The reaction O-SiH2I* + H2O → O-SiH2(OH)* + HI (co-reactant's ligand exchange; following O-H* + SiH2I2 → O-SiH2I* + HI; the grafted Si is bonded to one O of the surface) on a-SiO$_{2}$ surface, OH coverage 4.1 nm⁻² (1.45 nm² cell) was studied in rev-vdW-DF2//r2SCAN+rVV10 (remark: not checked against measurements; one patch of a glass that a learned potential made), where its ΔE$_{ads}$ before reaction (negative if bound) equals -0.51 eV, its reaction energy from separated reactants to separated products equals -0.28 eV, its ΔE$_{rxn}$ from the separated reactants to the adsorbed products, prior to desorption equals -0.65 eV and its desorption energy of the volatile product equals 0.37 eV.